First-principles data

Formula & Case & Functional & Remark & Result \\
\hline
Ge-Ge bond cleavage by NH$_{3}$ in the germanium cluster model GeH$_{2}$(GeH$_{3}$)-GeH$_{3}$ in water & 3 extra explicit H2O, [etchant] = 1 M, direct route, no adduct & r2SCAN-D4/SMD//B3LYP-D4 & this method missed its lab check; no saddle was found, so a constrained structure stands in for it & Gibbs energy of the second transition state relative to the separated reactants (Ge-O forms, 25 °C) 147.7 kJ/mol \\
amorphous phase of In-Ga-Zn-O with 1:1:4 cation stoichiometry & Ga atom (bonded to 4 O; 3.89 Å from the defect) at an O vacancy (charge 0; the missing O was bonded to 1 In, 1 Ga and 1 Zn; nearest metals In at 1.9 Å, Zn at 2.0 Å, Ga at 2.0 Å, Zn at 3.2 Å and Zn at 3.3 Å) & HSE06 on r2SCAN geometries & such values missed their lab check; a learned potential made the glass; it may ionize in a larger cell & quadrupole coupling C_Q of ⁷¹Ga 13.5 MHz \\
the reaction Mo(CH3C(O)CC(CH3)O)* → Mo* + CH3C(O)CC(CH3)O* on Mo(110) & - & harmonic transition-state theory on optB88-vdW//rev-vdW-DF2 & the same calculation in rev-vdW-DF2 missed its lab check on barriers & log10 of the forward rate constant in s⁻¹ (200 °C) 7.1; log10 of the forward rate constant in s⁻¹ (300 °C) 8.1; log10 of the forward rate constant in s⁻¹ (400 °C) 8.7; log10 of the backward rate constant in s⁻¹ (300 °C, per site at unit coverages) 4.9 \\
GaEt3 adsorbed on hydroxylated monoclinic HfO2(-111), with 2.3 terminal OH and 2.3 bridging OH per nm² & molecular adsorption, coverage 0.76 nm⁻² & rev-vdW-DF2//r2SCAN+rVV10 & not checked against measurements & adsorption energy (negative if bound) -1.24 eV \\